When one HF molecule in densified amorphous SiO2 network is calculated with rev-vdW-DF2 on r2SCAN+rVV10 geometries (remark: not checked against measurements; the glass is a bond-switching model; in some cells a lower path may be missing), the activation energy for permeation, from the gas phase to the top of the easiest path through the glass (median of 5 cells) is 0.74 eV and the median diffusion activation energy ED (5 cells, maximum along the most favourable pathway through the glass, measured from the most stable site) is 1.09 eV.
We ran LDA on wurtzite-type GaN with lanthanum substituted on 16.7% of the cation sites ((0001) film at 0% biaxial strain, one quasi-random Ga40La8N48 cell) (remark: not checked against measurements) and found that its kt2 (electromechanical coupling) is 2.8 %.
We ran r2SCAN on a Ga atom (bonded to 4 O; 3.76 Å from the defect) at an O vacancy (charge 0; the missing O was bonded to 2 Ga and 1 Zn; nearest metals Ga at 1.4 Å, Zn at 1.8 Å, Ga at 2.1 Å, Ga at 3.3 Å and Zn at 3.3 Å) in non-crystalline Ga-Zn oxide of metal composition Ga:Zn = 1:1 (remark: such values missed their lab check; a learned potential made the glass) and found that its ⁷¹Ga NMR quadrupolar coupling parameter C_Q is 14.2 MHz and its quadrupolar asymmetry is 0.40.
When an In atom (neighbours O at 2.02, 2.10, 2.14 and 2.22 Å; H at 1.82 Å; nearest metal In at 3.23 Å; 1.82 Å from the defect) at interstitial H (charge -1; as H on metal; nearest metals In at 1.8 Å, In at 1.9 Å, In at 3.2 Å, In at 3.3 Å and In at 3.4 Å) in amorphous In2O3 is calculated with LAK on r2SCAN geometries (remark: such values missed their lab check, which had only other elements; a learned potential made the glass; usually not the lowest form at this charge; includes a lasting rearrangement of the glass), the ¹¹⁵In C_Q is 280 MHz and the quadrupolar asymmetry is 0.30.
When an antimony-for-silicon substitution in beta-Si3N4 (net spin 1 μB at charge 0 and 0 μB at charge -1, in a metastable form at charge -1) is calculated with DD-r2SCAN (remark: one charge is never the lowest (negative U); such values missed their lab check), the free-to-bound emission linewidth at 0 K (electron capture in charge state 0) is 0.55 eV and the PL band width W(0 K) for hole capture by the -1 state is 0.57 eV.
We ran rev-vdW-DF2//r2SCAN+rVV10 on the reaction BH3(g) + H* → BH2* + H2(g) (exchange with a surface group; the two bonds swap partners) at a surface Si atom on H-passivated Si(001)-(2×1) with +3.0% biaxial in-plane strain (2.51 nm² cell) (remark: not checked against measurements) and found that its adsorption energy of the reactant before it reacts (negative values mean binding) is -0.83 eV, its energy of reaction between isolated reactants and isolated products is -0.18 eV, its reaction energy from separated reactants to adsorbed products, before desorption is -0.23 eV and its desorption energy of the volatile product is 0.04 eV.
When an extra Mo atom in amorphous HfSiO4 (mean over cells' lowest sites) is calculated with r2SCAN+rVV10 on r2SCAN geometries (remark: not checked against measurements; a learned potential made the glass; charge or spin leaves the guest in some cells), the (0/1+) thermodynamic transition level above the valence band edge is 3.60 eV.
We ran HSE06 (relaxed in HSE06) on an O vacancy in amorphous InGaZnO4 (cooled at 3 K/ps) (168-atom sample no. 8, Fermi level at the conduction band minimum, against ½O2) (remark: a learned potential made the glass; not checked against measurements; corrected for the glass's own relaxation) and found that its combined formation (lowest) and long-range migration energy, E_f + Eb, in the +2 charge state is 3.93 eV.
We ran r2SCAN+rVV10 on a substrate-free ZrO2 film 6 cation layers thick, cut parallel to the (101) plane of the tetragonal P42/nmc crystal (indexed on a 3.6 × 3.6 × 5.2 Å cell, bare, doped with 2 La for Zr and 1 O vacancy per 45 Å² cell, dopants in the second cation layer) (remark: not checked against measurements; the doped film is only metastable) and found that its mean effective coordination number (ECoN) of La is 7.7, its avg. bond length (La) is 2.428 angstrom, its ⟨q_Bader⟩ of La is 2.15 e, its shortest La–La distance is 3.59 angstrom, its closest La-to-O-vacancy distance is 4.02 angstrom and its average bond vector change in regions remote from the dopants is 0.04 angstrom.
We ran RPBE//r2SCAN+rVV10 on the reaction F* + H* → HF(g) (recombinative desorption) at the two atoms of one dimer (Si-F and Ge-H) on otherwise clean Si(001)-2×1 (2.36 nm² cell) (remark: not checked against measurements) and found that its energy of the separated products relative to the initial state is 2.03 eV, its reaction energy (to the adsorbed products, before desorption) is 2.03 eV and its energy of desorption of the volatile reaction product is 0.01 eV.
When the reaction Hhfac → C5HF6O2* + H* (by C-H scission; Hhfac = hexafluoroacetylacetone (enol)) on clean W(110) surface (1.13 nm² cell, gas at 10 Pa) is calculated with transition-state theory on optB88-vdW//r2SCAN+rVV10 (remark: r2SCAN+rVV10 missed its lab check on sticking probabilities; assumes that the H is carried off; with estimated vibrations), the log10 of the net rate per site in s⁻¹ at 150 °C, ignoring competing reactions is -0.1, the log10 of the net rate per site in s⁻¹ at 250 °C, ignoring competing reactions is 2.5, the log10 of the net rate per site in s⁻¹ at 350 °C, ignoring competing reactions is 3.9 and the log10 of the net rate per site in s⁻¹ at 450 °C, ignoring competing reactions is 4.1.
When ruthenium on a silver site at a coherent twin boundary (CTB) on (111) in Ag (space group Fm-3m, cubic) is calculated with r2SCAN, the Bader charge of Ru at the site nearest the fault plane is 0.00 e, the nearest-neighbour distance of Ru at the site closest to the fault plane is 2.872 angstrom, the Bader charge of Ru far from the fault is 0.04 e, the shortest interatomic distance to Ru at a site far from the fault is 2.878 angstrom and the relaxation volume at a bulk-like site far from the fault plane is -2.9 Å^3.